DFT results

LiAlO$_{2}$ (P4$_{1}$2$_{1}$2) was studied in r²SCAN, where its LTC in the direction of easiest heat flow at room temperature from the phonon Boltzmann equation at the r2SCAN level equals 21.31 W m-1 K-1. AgAl3Sb2Te2 (Pmc21) (temperature: 300) was studied in r2SCAN+rVV10, where its LTC in the direction of easiest heat flow at room temperature from the phonon Boltzmann equation at the r2SCAN level equals 4.10 W m-1 K-1, its average LTC at room temperature excluding isotope scattering, from r2SCAN Boltzmann transport calculations equals 2.62 W m-1 K-1, its four-phonon contribution to the total scattering rate of heat-carrying phonons at room temperature (BTE, r2SCAN) equals 22.8 %, its phonon MFP at 50% of cumulative κ$_{L}$ at room temperature from the Boltzmann transport equation with r2SCAN equals 23.7 nm, its κ$_{ph}$,a (300 K, r2SCAN BTE) equals 4.10 W m-1 K-1 and its lattice thermal conductivity along the b axis at room temperature (BTE, r2SCAN) equals 0.93 W m-1 K-1. ordered TlAgHg$_{0.5}$Zn$_{1.5}$As$_{2}$Se$_{6}$ (P1) was studied in r²SCAN, where its LTC in the direction of easiest heat flow at room temperature from the phonon Boltzmann equation at the r2SCAN level equals 0.37 W m-1 K-1. Within r²SCAN, BaLaCuTe3 (Pnma) (temperature: 300) is found to have a LTC in the direction of easiest heat flow at room temperature from the phonon Boltzmann equation at the r2SCAN level of 1.31 W m-1 K-1, an average LTC at room temperature excluding isotope scattering, from r2SCAN Boltzmann transport calculations of 1.04 W m-1 K-1, a four-phonon contribution to the total scattering rate of heat-carrying phonons at room temperature (BTE, r2SCAN) of 7.4 %, a phonon MFP at 50% of cumulative κ$_{L}$ at room temperature from the Boltzmann transport equation with r2SCAN of 16.1 nm, a κ$_{ph}$,a (300 K, r2SCAN BTE) of 0.94 W m-1 K-1 and a lattice thermal conductivity along the b axis at room temperature (BTE, r2SCAN) of 1.31 W m-1 K-1. AlSi$_{2}$C$_{2}$N (P3m1) (temperature: 300, grain: 20) was studied in r²SCAN, where its LTC in the direction of easiest heat flow at room temperature from the phonon Boltzmann equation at the r2SCAN level equals 290.42 W m-1 K-1, its average LTC at room temperature excluding isotope scattering, from r2SCAN Boltzmann transport calculations equals 280.20 W m-1 K-1, its four-phonon contribution to the total scattering rate of heat-carrying phonons at room temperature (BTE, r2SCAN) equals 1.3 %, its phonon MFP at 50% of cumulative κ$_{L}$ at room temperature from the Boltzmann transport equation with r2SCAN equals 274.2 nm, its κ$_{ph}$,a (300 K, r2SCAN BTE) equals 290.42 W m-1 K-1 and its lattice thermal conductivity along the b axis at room temperature (BTE, r2SCAN) equals 290.42 W m-1 K-1. AgHg$_{2}$GaTe$_{4}$ (I$\bar{4}$2m) (temperature: 300) was studied in r2SCAN+rVV10, where its LTC in the direction of easiest heat flow at room temperature from the phonon Boltzmann equation at the r2SCAN level equals 0.58 W m-1 K-1, its average LTC at room temperature excluding isotope scattering, from r2SCAN Boltzmann transport calculations equals 0.53 W m-1 K-1, its four-phonon contribution to the total scattering rate of heat-carrying phonons at room temperature (BTE, r2SCAN) equals 39.4 %, its phonon MFP at 50% of cumulative κ$_{L}$ at room temperature from the Boltzmann transport equation with r2SCAN equals 8.9 nm, its κ$_{ph}$,a (300 K, r2SCAN BTE) equals 0.58 W m-1 K-1 and its lattice thermal conductivity along the b axis at room temperature (BTE, r2SCAN) equals 0.58 W m-1 K-1. cristobalite-like GeSe$_{2}$ (I$\bar{4}$2d) was studied in r2SCAN+rVV10, where its LTC in the direction of easiest heat flow at room temperature from the phonon Boltzmann equation at the r2SCAN level equals 4.75 W m-1 K-1. Within r2SCAN+rVV10, ordered ZnSnSb$_{1.5}$P$_{0.5}$ (C2) is found to have a LTC in the direction of easiest heat flow at room temperature from the phonon Boltzmann equation at the r2SCAN level of 10.95 W m-1 K-1. Within r2SCAN+rVV10, CuAsTeSe (Pnma) (temperature: 300) is found to have a LTC in the direction of easiest heat flow at room temperature from the phonon Boltzmann equation at the r2SCAN level of 2.68 W m-1 K-1, an average LTC at room temperature excluding isotope scattering, from r2SCAN Boltzmann transport calculations of 2.01 W m-1 K-1, a four-phonon contribution to the total scattering rate of heat-carrying phonons at room temperature (BTE, r2SCAN) of 11.5 %, a phonon MFP at 50% of cumulative κ$_{L}$ at room temperature from the Boltzmann transport equation with r2SCAN of 32.7 nm, a κ$_{ph}$,a (300 K, r2SCAN BTE) of 2.42 W m-1 K-1 and a lattice thermal conductivity along the b axis at room temperature (BTE, r2SCAN) of 2.68 W m-1 K-1. Within r2SCAN+rVV10, arsenopyrite-type OsAsS is found to have a LTC in the direction of easiest heat flow at room temperature from the phonon Boltzmann equation at the r2SCAN level of 35.66 W m-1 K-1. HgS (Pnma) (temperature: 300) was studied in r2SCAN+rVV10, where its LTC in the direction of easiest heat flow at room temperature from the phonon Boltzmann equation at the r2SCAN level equals 2.53 W m-1 K-1, its average LTC at room temperature excluding isotope scattering, from r2SCAN Boltzmann transport calculations equals 1.41 W m-1 K-1, its four-phonon contribution to the total scattering rate of heat-carrying phonons at room temperature (BTE, r2SCAN) equals 30.4 %, its phonon MFP at 50% of cumulative κ$_{L}$ at room temperature from the Boltzmann transport equation with r2SCAN equals 5.3 nm, its κ$_{ph}$,a (300 K, r2SCAN BTE) equals 2.53 W m-1 K-1 and its lattice thermal conductivity along the b axis at room temperature (BTE, r2SCAN) equals 0.74 W m-1 K-1. CaHfSi2O7 (C2) was studied in r²SCAN, where its LTC in the direction of easiest heat flow at room temperature from the phonon Boltzmann equation at the r2SCAN level equals 3.93 W m-1 K-1.